Calculated properties

With r2SCAN meta-GGA, we obtain for A15 V3Ge ((001) in-plane biaxial strain of -4.5%) a density of 7.412 g/cm3, an average distance from each atom to its closest neighbor of 2.333 Å, a minimum first-shell coordination distance d_min of Ge of 2.555 Å, a longest Ge bond length in the first coordination shell of 2.691 Å and an out-of-plane strain normal to (001) of 4.032 %.

Calculations on ordered Ga0.6In0.4P0.2As0.8 (R3m, No. 160) with DFT (PBE) yield a density of 5.016 g/cm3, an average distance from each atom to its closest neighbor of 2.512 Å, a cell length a of 4.154 Å, a lattice parameter c of 51.14 Å and a ⟨d⟩ from the In site to its 4 NNs of 2.611 Å.